compound; symmetry; functional; result
Pd6Ag5Zn; Cmmm; r2SCAN; "interband part of Im ε(ω) at a photon energy of 0.5 eV 14; interband part of Im ε(ω) at a photon energy of 0.75 eV 11; interband part of Im ε(ω) at a photon energy of 1 eV 15; interband part of Im ε(ω) at a photon energy of 1.25 eV 15; interband part of Im ε(ω) at a photon energy of 1.5 eV 16; interband part of Im ε(ω) at a photon energy of 2 eV 17"
Pt2RhGa; Fmmm; r2SCAN; "Pt 5d partial density of states at the Fermi level per eV per Pt atom 0.55; Rh 4d partial density of states at the Fermi level per eV per Rh atom 1.08; Ga 4s partial density of states at the Fermi level per eV per Ga atom 0.057; Ga 4p partial density of states at the Fermi level per eV per Ga atom 0.13"
hexagonal La2PtIn3; P63/mmc; r2SCAN; "width of the hyperbolic frequency range 0.00 eV; average interband dielectric loss factor ε″ over the 800–2500 nm band 38"
orthorhombic Ca2MnO4; Cmce; r2SCAN+U; "Mn quadrupolar coupling magnitude 1.88 MHz; highest-frequency Mn NQR line 0.564 MHz"